Calculated properties

Task: estimate the DFT-HSE06 result for the (001) surface plane of TiPd2 (space group I4/mmm) (17.2 Å film).
Answer: computed bandgap 0.00 eV

Task: estimate the optPBE-vdW result for a (10-10)-oriented film of Ca3RhIn3Ge2 (about 13 Å thick (on the ordered crystal's own axes), with Y for the outermost Ca).
Answer: workfunction 3.63 eV

Q: What does DFT-HSE06 give for the (010) surface of Cs2AgCuO4 (space group Amm2) (5.2 Å film)?
A: The computed bandgap is 2.94 eV.

Task: estimate the optB88-vdW result for Zn_Ti in TiAl2 (space group I41/amd) (1 in 8) (remark: doubtful: it includes the strain energy of another functional's geometry).
Answer: substitution energy 1.65 eV